First-principles data

| Crystal | Space group | Method | Remark | Result |
|---|---|---|---|---|
| CuInGa5 | P4/mmm | r2SCAN | - | heat of formation 0.10 eV/atom |
| Cs3NaPb2F9 | P-3m1 | r2SCAN | - | volume 20.0 Å³/atom |
| Hf2NiAsP | P6_3/mmc | r2SCAN | - | elastic shear modulus 85.3 GPa; Young's modulus E 219 GPa; Poisson's ratio 0.28; ρ_calc 10.7 g/cm³; bulk modulus under hydrostatic loading 164 GPa; universal anisotropy index (5G_V/G_R + K_V/K_R − 6) 0.42 |
| HfZr2Ni4Si4 | Immm | r2SCAN | - | ρλ product along the least favorable axis 76.6 ×10⁻¹⁶ Ω m² |
| Ti6Ge5 | Ibam | r2SCAN | - | average Bader charge of Ti 1.20 e; average Bader charge of Ge -1.44 e |
| MnNi4Ga3 | R-3m | r2SCAN | - | Mn magnetic moment 3.70 Bohr magnetons |
| Y4Sb2AsS | P2/m | r2SCAN+rVV10 | - | mean atoms-in-molecules (AIM) basin volume for Y 16.1 Å^3; mean atoms-in-molecules (AIM) basin volume for Sb 39.6 Å^3; mean atoms-in-molecules (AIM) basin volume for As 34.2 Å^3; mean atoms-in-molecules (AIM) basin volume for S 30.1 Å^3 |
| K2PbHfTe4 | P2/m | r2SCAN+rVV10 | - | volume 34.5 Å³/atom |
| La4Te3 | I-43d | r2SCAN+rVV10 | - | average Bader charge of La 1.17 e; average Bader charge of Te -1.56 e |
| Na2Mn2Cl7 | C2/m | r2SCAN+U+rVV10 | - | m_h at 14° to [100] 1.5 m_0; m_h* along b 6.5 m_0; m_h* (14° from c*) 7.9 m_0 |
| Y3Cu4Si4 | Immm | r2SCAN | - | minimum Cu–Si interatomic distance 2.28 Å; minimum Y–Si interatomic distance 3.02 Å; minimum Y–Cu interatomic distance 3.03 Å |
| Ce2Hf2O7 pyrochlore | - | r2SCAN+U | - | conduction-band density-of-states effective mass 11 m_0; CB effective density of states at room temperature 9.7e+20 cm^-3; energy offset of the next same-spin conduction band 0.00 eV; energy offset to the CBM of the other spin channel 0.50 eV; density-of-states mass m_d* for holes 17 m_0; 300 K effective density of valence-band states N_V 1.7e+21 cm^-3 |
| Ta2Mn3Si | P6_3/mmc | r2SCAN | metallic, and in good metals electrons carry most of the heat | bulk/shear modulus ratio 1.52; speed of sound (longitudinal) 5.77 km s⁻¹; transverse acoustic velocity 3.42 km s⁻¹; mean sound velocity v_m 3.78 km s⁻¹; T_Debye 473 K; minimum lattice thermal conductivity 1.2 W/(m K) |
| Bi2Cu2InO4Se2 | I4/mmm | r2SCAN+rVV10 | - | plasma frequency ω_p 1.84 eV; rms Fermi velocity ⟨v_F²⟩^(1/2) 3.36 ×10⁵ m/s; ρ_0λ product 50.0 ×10⁻¹⁶ Ω m²; lowest Drude plasma frequency 0.30 eV; ħω_p (max) 2.24 eV; product of resistivity and electron mean free path along the most favourable axis 33.7 ×10⁻¹⁶ Ω m² |
| Ti5Co3 | P63/mcm | r2SCAN | - | heat of formation -0.18 eV/atom |
| CuHgNiF6 | P42nm | r2SCAN+U | - | magnetic moment 0.11 μB per atom |
| CsNaThO3 | P2_1/m | r2SCAN | - | electron occupation of the 5p subshell per cesium atom 5.9; cesium 5p band centre (filled states only, valence band top at zero) -7.67 eV; electron occupation of the 6d subshell per thorium atom 1.5; thorium 6d band centre (filled states only, valence band top at zero) -1.93 eV; electron occupation of the 5f subshell per thorium atom 0.7; thorium 5f band centre (filled states only, valence band top at zero) -0.91 eV |
| Pd5Pt | Cmmm | r2SCAN | - | ρλ product along the least favorable axis 6.38 ×10⁻¹⁶ Ω m²; charge-current spin polarization P_j -3 % |
| NbNi12Ge3 | P4/mmm | r2SCAN | - | bandwidth of hyperbolic dispersion 0.00 eV; absorptive part ε_2 of the interband dielectric function averaged from 800 to 2500 nm 55 |
| CoGe4 | I4/mmm | r2SCAN | - | optical reflectivity R at 450 nm 54 %; optical reflectivity R at 550 nm 54 %; optical reflectivity R at 633 nm 51 %; optical reflectivity R at 650 nm 51 % |
| NbMnFeSn | F-43m | r2SCAN | - | abs(m_spin) on Mn (SOC) 2.94 Bohr magnetons; abs(m_spin) on Fe (SOC) 2.43 Bohr magnetons |
| shandite-type Pd3Tl2S2 | - | r2SCAN | - | calculated SOC-corrected band gap 0.00 eV |
| Bi3AsTe6 | R3m | GW (G0W0 from r2SCAN) | - | calculated lowest direct bandgap 0.67 eV; quasiparticle renormalization factor Z at the VBM 0.76; renormalisation factor Z at the conduction-band minimum 0.77 |
| Cu(SO4)2 | C2/m | r2SCAN+rVV10 | - | mean atoms-in-molecules (AIM) basin volume for Cu 7.8 Å^3; mean atoms-in-molecules (AIM) basin volume for S 3.7 Å^3; mean atoms-in-molecules (AIM) basin volume for O 15.3 Å^3 |
| V5Co | Cmmm | r2SCAN | - | mean atoms-in-molecules (AIM) basin volume for V 12.2 Å^3; mean atoms-in-molecules (AIM) basin volume for Co 15.3 Å^3 |
| Ta6NbPt | Amm2 | r2SCAN | - | optical reflectivity R at 450 nm 58 %; optical reflectivity R at 550 nm 63 %; optical reflectivity R at 633 nm 66 %; optical reflectivity R at 650 nm 67 % |
| Sr4Pt3Au | Pmm2 | r2SCAN | - | optical reflectivity R at 450 nm 45 %; optical reflectivity R at 550 nm 42 %; optical reflectivity R at 633 nm 42 %; optical reflectivity R at 650 nm 42 % |
| V3W6Mo | P-1 | r2SCAN | - | calculated SOC-corrected band gap 0.00 eV |
| Ca4RhSn8 | Pmm2 | r2SCAN | - | imaginary part of the dielectric constant due to interband transitions at 0.5 eV 111; imaginary part of the dielectric constant due to interband transitions at 0.75 eV 72; imaginary part of the dielectric constant due to interband transitions at 1 eV 50; imaginary part of the dielectric constant due to interband transitions at 1.25 eV 41; imaginary part of the dielectric constant due to interband transitions at 1.5 eV 26; imaginary part of the dielectric constant due to interband transitions at 2 eV 13 |
| La8Cu3O16 | P1 | r2SCAN | - | average Bader charge of La 2.12 e; average Bader charge of Cu 1.23 e; average Bader charge of O -1.29 e |
| U2V2O11 | P2_1/c | r2SCAN | - | bulk/shear modulus ratio 1.92; speed of sound (longitudinal) 3.66 km s⁻¹; transverse acoustic velocity 2.03 km s⁻¹; mean sound velocity v_m 2.26 km s⁻¹; T_Debye 266 K; minimum lattice thermal conductivity 0.67 W/(m K) |
| YZn11 | I41/amd | r2SCAN | - | elastic shear modulus 53.6 GPa; Young's modulus E 136 GPa; Poisson's ratio 0.27; ρ_calc 7.36 g/cm³; bulk modulus under hydrostatic loading 96.7 GPa; universal anisotropy index (5G_V/G_R + K_V/K_R − 6) 0.12 |